First-principles data

CdPb₃S₄(100) surface (space group #44), thickness t = 6.1 Å; SG4; E_vac − E_VBM: 4.68 eV
Zr₂N₂Se(101̄1) surface (space group #194), thickness t = 12.2 Å; PBEsol; E_vac − E_VBM: 5.54 eV
PdBaO₃(010) surface (space group #12), thickness t = 11.3 Å; HISS; E_vac − E_VBM: 6.75 eV
ThBaSb₂(112̄0) surface (space group #166), thickness t = 4.6 Å; HSE06; E_vac − E_VBM: 4.28 eV
TeSe5 (space group C2), (100) surface, 10.5 Å film; rev-vdW-DF2; E_vac − E_VBM: 5.86 eV
Sc2InN3 (space group Pmmn), (010) surface, 6.8 Å film; HSEsol; E_vac − E_VBM: 4.42 eV
Mg2SeTe (space group R-3m), (10-10) surface, 10.4 Å film; HSE06; E_vac − E_VBM: 4.71 eV
Cu₂O₃(010) surface (space group #43), thickness t = 14.9 Å; HLE16; E_vac − E_VBM: 8.57 eV
Sb₂SeTe₂, freestanding sheet; r²SCAN; E_vac − E_VBM: 5.31 eV
SrS₃(100) surface (space group #41), thickness t = 16.9 Å; HISS; E_vac − E_VBM: 5.38 eV
Li₂O(001) surface (space group #136), thickness t = 13.8 Å; optB88-vdW; E_vac − E_VBM: 5.31 eV
ordered W₀.₅Mo₀.₅S₂, neutral missing Mo atom (VMo) in a sheet, 24-atom supercell; PBEsol; E_vac − E_VBM: 5.65 eV
Bi₅SbSe₃Te₆, freestanding sheet; r2SCAN+rVV10 (remark: doubtful); E_vac − E_VBM: 5.66 eV
CaRbCl₃(101) surface (space group #127), thickness t = 6.5 Å; r²SCAN; E_vac − E_VBM: 6.15 eV
Rh₂O₃(II), (100) facet, thickness t = 3.6 Å; rev-vdW-DF2; E_vac − E_VBM: 4.71 eV
OsBiSe (space group P21/c), (010) surface, 16.0 Å film; PBEsol; E_vac − E_VBM: 4.53 eV
Lu₂O₃(101̄1) surface (space group #167), thickness t = 9.2 Å; HSE03; E_vac − E_VBM: 5.83 eV
Be2ZnSe3 (space group Cc), (010) surface, 16.9 Å film; r²SCAN; E_vac − E_VBM: 6.08 eV
AlGaS₃ (space group #36), freestanding sheet, 2 monolayers; HSE06+D3; E_vac − E_VBM: 7.27 eV
LaOAt (space group #129), freestanding sheet, 2 monolayers; HSE06+D3; E_vac − E_VBM: 6.54 eV
K2PdS2 (space group Immm), (100) surface, 10.8 Å film; HISS; E_vac − E_VBM: 3.07 eV
WAg₂Se₄ (space group #121), freestanding sheet, 1-layer; vdW-DF3-opt1; E_vac − E_VBM: 5.22 eV
Sn₂S₃, freestanding sheet; TASK; E_vac − E_VBM: 5.94 eV
LaSnSbO6 (space group P312), (11-20) surface, 8.0 Å film; HSE06; E_vac − E_VBM: 7.92 eV
ScYN₂(001) surface (space group #141), thickness t = 7.0 Å; LDA; E_vac − E_VBM: 3.64 eV
TaMg₂N₃(010) surface (space group #12), thickness t = 13.9 Å; LDA; E_vac − E_VBM: 4.63 eV
InCdAgS₃(010) surface (space group #8), thickness t = 6.1 Å; EV93; E_vac − E_VBM: 5.27 eV
ordered BaSe₀.₅Te₀.₅(010) surface (space group #59), thickness t = 13.5 Å; r²SCAN; E_vac − E_VBM: 4.36 eV
CdZn2S2Se (space group R3m), (11-20) surface, 5.9 Å film; PBEsol; E_vac − E_VBM: 5.97 eV
ordered CdSe₀.₂Te₀.₈(100) surface (space group #119), thickness t = 4.5 Å; PBEsol+D3; E_vac − E_VBM: 5.47 eV
GaZnCuSe₃(010) surface (space group #8), thickness t = 5.9 Å; r²SCAN; E_vac − E_VBM: 5.27 eV
KInSbH (space group R3m), (11-20) surface, 9.1 Å film; HISS; E_vac − E_VBM: 4.50 eV